Simulation summary

r²SCAN run on lithium chromium niobium oxide (Li2Cr3NbO8) (space group Cc, no. 9) finished: max. atomic spin moment ms = 2.850 Bohr magnetons
PBE run on Lu2FeCo3 (space group P63/mmc) finished: max. atomic spin moment ms = 2.250 Bohr magnetons
r²SCAN run on Cr2SiO5 (space group Cmc2_1, no. 36) finished: max. atomic spin moment ms = 2.900 Bohr magnetons
PBE+U run on barium chromium fluoride (Ba3CrF10) (space group Cmcm, no. 63) finished: max. atomic spin moment ms = 2.140 Bohr magnetons